First-principles data

r2SCAN gives C at the Σ3 (112)[1-10] symmetric tilt grain boundary in bcc Ta (one solute atom per 0.80 nm²) (remark: this method missed its lab check) a segregation energy at the most stable site, relative to an interstitial site in bulk Ta (negative = favorable segregation) of -0.49 eV.